Within PET-OMAD-S (machine-learned potential), ordered In0.25Al0.75P0.75Sb0.25 (No. 25) ((001) biaxial strain, ε = -1.5%) is found to have a ΔE vs. the undeformed cell of 3.133 meV per atom and a mean in-plane stress σ∥ (positive = tensile) of -1.445 GPa.
Within r²SCAN, CsY2TlSe4 (No. 187) (-0.5% [0001] uniaxial strain) is found to have a softest optical mode frequency at q = 0 (negative if unstable) of 36.16 cm-1, an ε∞ (isotropic average) of 5.937, a mean long-wavelength refractive index of 2.437 and a Δn (ne − no) of -0.079.
Within PET-OMAD-S (machine-learned potential), TaAu (No. 129) (+1.2% [100] uniaxial strain) is found to have a softest optical mode frequency at q = 0 (negative if unstable) of 52.09 cm-1.
Within SevenNet-l3i5 (machine-learned potential), Zr2GeN (No. 194) (remark: without LO-TO splitting) is found to have a highest-frequency Γ mode without LO–TO splitting of 459 cm-1.
Cd2SnSe2Te (No. 12) was studied in r²SCAN, where its computed band gap equals 0.00 eV.
Within PBEsol, ordered Sn0.5Ge0.125Si0.375 (No. 160) is found to have a bulk modulus K of 52 GPa.
Within optB88-vdW, ordered BaZr0.5Ti0.5N2 (No. 82) (constrained to the Ba2HfZrN4 lattice) is found to have a computed band gap of 2.04 eV.
Within HISS, RbLiMg3O4 (No. 8) is found to have a volume per atom of 12.5 Å³/atom.
Within r²SCAN, ordered Mg0.5Zn0.5Ga2O4 (No. 160) is found to have an E_form of -2.18 eV atom⁻¹.
Within PBEsol, Nb2CN (No. 156) (remark: doubtful) is found to have a mean carrier speed at the Fermi energy of 3.343 10⁵ m/s.
Ti2Sn (P63/mmc) (+3% biaxial strain in the (0001) plane) was studied in PBEsol, where its softest optical mode frequency at q = 0 (negative if unstable) equals 82.72 cm-1.
ordered In0.25Ga0.25Al0.5N (No. 38) ((001) in-plane biaxial strain of -1.5%, no out-of-plane cell relaxation) was studied in HSE06, where its computed lowest direct band-gap energy E_dir equals 3.037 eV.